Computed values

According to HSE06, orthorhombic TeF6 has a calculated electronic band gap of 7.2 eV.